Computed values

We ran PBE on AgCuAu2Sn2 (space group Immm) (-2% biaxial strain in the (010) plane) (remark: doubtful) and found that its strain energy E_s is 5.609 meV/atom.
When AuSbTe2 (space group R3m) (-4.5% biaxial strain in the (11-20) plane) is calculated with PBE (remark: doubtful), the strain energy E_s is 29.49 meV/atom.
We ran PBE on CaB6 (space group Pm-3m) (+0.8% biaxial strain in the (110) plane) and found that its strain energy E_s is 1.024 meV/atom and its average in-plane normal stress (+ tensile, − compressive) is 2.251 GPa.
When LaNdO₃ (space group P3m1, No. 156) ((0001) biaxial strain, ε = +0.8%) is calculated with SevenNet-l3i5 (machine-learned potential), the strain energy E_s is 1.434 meV/atom and the average in-plane normal stress (+ tensile, − compressive) is 1.773 GPa.
We ran PBEsol on MgLa₂O₄ (space group I4/mmm, No. 139) ((001) biaxial strain, ε = +0.8%) and found that its strain energy E_s is 1.262 meV/atom and its average in-plane normal stress (+ tensile, − compressive) is 1.877 GPa.
We ran LDA on SrHfCu₁₀ (space group P6/mmm, No. 191) ((10-10) biaxial strain, ε = -1.5%) and found that its strain energy E_s is 4.255 meV/atom and its average in-plane normal stress (+ tensile, − compressive) is -3.760 GPa.
We ran PBEsol on CeMo₂CSi₂ (space group P4/mmm, No. 123) ((110) biaxial strain, ε = +1.5%) and found that its strain energy E_s is 6.022 meV/atom and its average in-plane normal stress (+ tensile, − compressive) is 4.477 GPa.
We ran SevenNet-0 (machine-learned potential) on InGaAlP₃ (space group Cm, No. 8) (uniaxial strain ∥ [010]: -4.5%) and found that its strain energy E_s is 12.06 meV/atom and its σ_uniaxial (tensile > 0) is -3.753 GPa.
When MgNiH2 (space group P4/mmm) (+1% biaxial strain in the (001) plane) is calculated with PBE (remark: doubtful), the strain energy E_s is 1.211 meV/atom.
When ScCd₄ (space group I4/m, No. 87) (uniaxial strain ∥ [001]: -1%) is calculated with PBE (remark: doubtful: it includes the strain energy of another functional's geometry), the strain energy E_s is 2.250 meV/atom.
We ran r²SCAN on K₄CdP₂ (space group R-3m, No. 166) (uniaxial strain ∥ [11-20]: +1.6%) and found that its strain energy E_s is 0.749 meV/atom and its σ_uniaxial (tensile > 0) is 0.413 GPa.
We ran PBEsol on a sheet of CdTeMoO6 (+3% uniaxial strain in its plane, at right angles to a shortest lattice vector) and found that its strain energy E_s is 1.465 meV/atom and its uniaxial membrane stress (negative in compression) is 1.494 N/m.
We ran PBE on β-Ge3N4 (space group P63/m) (-1.2% biaxial strain in the (0001) plane) and found that its strain energy E_s is 4.476 meV/atom and its average in-plane normal stress (+ tensile, − compressive) is -4.690 GPa.
When graphite (carbon) (space group P6₃/mmc, No. 194) ((0001) biaxial strain, ε = -0.8%) is calculated with LDA, the strain energy E_s is 5.133 meV/atom and the average in-plane normal stress (+ tensile, − compressive) is -10.87 GPa.
We ran PET-MAD-S 1.6+D3(BJ) (machine-learned potential) on ordered Ga₀.₂₅Al₀.₇₅N (space group Pm, No. 6) (applied [100]–[010] shear of +2.4%) and found that its strain energy E_s is 2.112 meV/atom and its τ_shear is 2.661 GPa.
When RbCuTe (space group P4/nmm, No. 129) ((001) plane strained biaxially by +1%, remaining dimensions unchanged) is calculated with PBE, the strain energy E_s is 0.879 meV/atom and the average in-plane normal stress (+ tensile, − compressive) is 0.520 GPa.
When In₃P₂As (space group Cm, No. 8) ((001) biaxial strain, ε = -1%) is calculated with PET-OMat-S+D3(BJ) (machine-learned potential), the strain energy E_s is 1.863 meV/atom and the average in-plane normal stress (+ tensile, − compressive) is -1.161 GPa.
We ran PET-OMat-S (machine-learned potential) on Sn2GeTe3 (space group P-3m1) (+1.2% shear strain between [1-100] and [0001]) and found that its strain energy E_s is 0.587 meV/atom and its τ_shear is 0.494 GPa.
We ran PET-MAD-S 1.6+D3(BJ) (machine-learned potential) on Ba₃BPO₃ (space group P6₃/mmc, No. 194) ((0001) plane strained biaxially by +2%, remaining dimensions unchanged) and found that its strain energy E_s is 8.101 meV/atom and its average in-plane normal stress (+ tensile, − compressive) is 2.809 GPa.
We ran PBEsol on Ta3NbSe16I2 (space group F222) (+1% uniaxial strain along [001]) and found that its strain energy E_s is 0.305 meV/atom and its σ_uniaxial (tensile > 0) is 0.417 GPa.
We ran LDA on In₂AlAsSb₂ (space group Imm2, No. 44) ((100) plane strained biaxially by +3.6%, remaining dimensions unchanged) and found that its strain energy E_s is 26.11 meV/atom and its average in-plane normal stress (+ tensile, − compressive) is 3.890 GPa.
When ordered In₀.₅Ga₀.₅Te (space group I222, No. 23) (uniaxial strain ∥ [100]: +2.25%) is calculated with PBE, the strain energy E_s is 2.199 meV/atom and the σ_uniaxial (tensile > 0) is 1.081 GPa.
When selenium (Se) (space group P3₁21, No. 152) ((0001) biaxial strain, ε = -0.75%) is calculated with PET-OMAD-S+D3(BJ) (machine-learned potential), the strain energy E_s is 0.386 meV/atom and the average in-plane normal stress (+ tensile, − compressive) is -0.371 GPa.
When delafossite copper tantalum nitride (space group R-3m, No. 166) ((0001) biaxial strain, ε = -2.4%) is calculated with r²SCAN, the strain energy E_s is 20.39 meV/atom and the average in-plane normal stress (+ tensile, − compressive) is -11.11 GPa.